Computed values

## orthorhombic ZnSe₂O₅ (space group Pbcn), neutral Se-site vacancy (V_Se), 32 atoms/cell
r2SCAN results
total spin magnetic moment of the cell: 1.997 Bohr magnetons
highest spin moment of any atom: 1.081 Bohr magnetons

## Ge2SbScSe5 (space group P3m1)
PET-OMat-S (machine-learned potential) results
remark: doubtful: it includes the strain energy of another functional's geometry
heat of formation: -0.62 eV atom⁻¹